GeSi5 [Imm2]
functional: optB88-vdW
computed band gap: 0.68 eV

Ga6P5N [Cm, No. 8]
functional: HSE06@PBE
computed band gap: 0.76 eV

antimonselite (Sb2Se3), nanosheet, 2 layers
functional: HSE06@PBE
computed band gap: 1.22 eV
experiment: bulk Sb2Se3 (orthorhombic, Pnma): band gap = 1.2 eV (0 K, approximate)

corundum-type In2O3 (10-11) surface, 9.2 Å film
functional: HSE06@PBE
computed band gap: 2.19 eV
experiment: bulk In2O3 (corundum (α), R-3c): optical gap = 3.7 eV